Computed values

| crystal | symmetry | case | functional | remark | result | experimental value |
|---|---|---|---|---|---|---|
| Zn₂Cd₂SeTe₃ | No. 160 | - | PBEsol | - | conduction-band effective mass 0.06 m_0 | - |
| ordered La₂Se₂.₅S₀.₅ | No. 2 | - | PBEsol | - | reciprocal of the direction-averaged inverse hole effective mass 0.972 m_0; Hill shear modulus 17.92 GPa; VRH-averaged elastic modulus E 46.99 GPa; VRH Poisson's ratio 0.311; longitudinal wave velocity of the polycrystalline aggregate 3.622 km/s | - |
| RhMnTiSi | No. 216 | - | HISS | - | second-order elastic constant C44 169.1 GPa; VRH Poisson's ratio 0.228; longitudinal wave velocity of the polycrystalline aggregate 7.756 km/s; transverse elastic wave velocity in the polycrystal 4.602 km/s; θ_D from the mean sound velocity 656.0 K | - |
| GaIn₂Zr | No. 139 | at p = 1 GPa | TPSS | - | density of states within about 0.2 eV of the Fermi energy 0.300 states/eV per atom; average Fermi velocity 7.246 10⁵ m/s | - |
| RbCuC2 | P42/mmc | - | HSE06+BSE | - | lowest direct exciton binding energy 0.974 eV; energy of the first bright exciton 2.370 eV | - |
| Au₂RbCsO₄ | No. 38 | - | PBEsol | doubtful | reciprocal of the direction-averaged inverse hole effective mass 2.025 m_0 | - |
| Zn₅BeS₄Te₂ | No. 8 | - | OFR2 | doubtful: it includes the strain energy of another functional's geometry | formation energy per atom -0.71 eV atom⁻¹ | - |
| Al₃NbTi₂ | No. 65 | - | PET-MAD-S 1.6 (machine-learned potential) | - | atomic volume 16.3 Å3/atom | - |
| Al₆GaAs₅Sb₂ | No. 160 | - | PBE0+SOC | - | calculated band gap 1.38 eV | - |
| 3R-CuYO₂ | - | (0001)-plane biaxial strain: +2.4% | PBEsol | doubtful | mean κ_lat (T = 300 K) 15.65 W m-1 K-1; κ_ph ∥ c at 300 K 18.98 W m-1 K-1; isotropic average of the lattice thermal conductivity tensor at 300 K in the absence of isotopic disorder 15.85 W m-1 K-1 | - |
| InTlFr₂I₆ | No. 225 | - | HSE06 | - | calculated band gap 1.61 eV | - |
| Si₄C₃Ge | No. 25 | (001)-plane biaxial strain: -1% | PBEsol | - | atomic volume 12.1 Å3/atom | - |
| Pd₄Rh₂La | No. 139 | - | PBEsol | - | formation energy per atom -0.36 eV atom⁻¹ | - |
| Cd₆S₂Se₃Te | No. 156 | - | PBEsol | - | Hill shear modulus 14.68 GPa; VRH-averaged elastic modulus E 40.23 GPa; second-order elastic constant C11 72.03 GPa; second-order elastic constant C12 44.30 GPa; second-order elastic constant C13 37.52 GPa; second-order elastic constant C33 82.73 GPa | - |
| inverse spinel In₂MgO₄ | No. 74 | - | HSE06 | - | calculated band gap 2.98 eV | - |
| SnMn₃Nb₂ | No. 166 | - | r²SCAN | - | lowest optical-branch frequency at the BZ center (negative for an imaginary mode) 57.39 cm^-1 | - |
| MnZrSr₂O₆ | No. 225 | - | PBEsol+DMFT | not the ground state | max. long-lived d moment (PM state) 2.930 Bohr magnetons; largest equal-time local magnetic moment of any d shell 3.135 Bohr magnetons | - |
| ZnMg₃SeTe₃ | No. 8 | - | r²SCAN | - | lowest optical-branch frequency at the BZ center (negative for an imaginary mode) 42.84 cm^-1 | - |
| ZnN2F2 | C2/m | - | HSE06+D3(BJ) | without LO-TO splitting | maximum zone-center phonon frequency (no LO-TO splitting) 2482 cm^-1 | - |
| AgSc₃Lu₂Se₈ | No. 160 | - | r²SCAN | - | atomic volume 26.3 Å3/atom | - |
| Al₅N₃O₃ | No. 25 | - | r2SCAN50 | - | atomic volume 11.0 Å3/atom | - |
| TaLi₃Te₄ | No. 215 | - | HSE06 | - | formation energy per atom -0.79 eV atom⁻¹ | - |
| Bi₃Cs₃Te₂SSe₃ | No. 8 | - | optB88-vdW | - | atomic volume 36.8 Å3/atom | - |
| ordered Sn₀.₂Si₀.₈C | No. 119 | - | mBJ | doubtful | reciprocal of the direction-averaged inverse hole effective mass 0.594 m_0 | - |
| Sr₂GeO₄ | No. 139 | (001)-plane biaxial strain: +2%, cell clamped out of plane | TASK | - | calculated minimum direct band gap 4.452 eV | - |
| B3As2Sb | I-4m2 | +2% biaxial strain in the (001) plane | PBEsol | - | elastic strain energy 9.571 meV/atom; ⟨σ_∥⟩ (tension positive) 5.002 GPa | - |
| SnAlNaTeSe₃ | No. 1 | - | r²SCAN | - | atomic volume 31.6 Å3/atom | - |
| rhombohedral FeLaO₃ | No. 167 | (0001)-plane biaxial strain: +1.2% | AM05 | - | net magnetic moment μ 0.76 μB/atom | unstrained FeLaO3 (orthorhombic perovskite, Pnma): saturation moment per atom 0.0088 μB (single crystal, in a saturating field, weak ferromagnetic moment of canted antiferromagnet) |
| SnGePb | No. 156 | - | HISS+SOC | - | calculated band gap 0.00 eV | - |
| AuAg₃Se₂ | No. 167 | - | MS-B86bl | - | reciprocal of the direction-averaged inverse hole effective mass 0.325 m_0 | - |
| PtSnZr₂Se₈ | No. 156 | - | rVV10 | - | lowest optical-branch frequency at the BZ center (negative for an imaginary mode) 16.74 cm^-1 | - |
| Mg3SSeTe | Imm2 | - | HSE06 | - | calculated band gap 2.79 eV | - |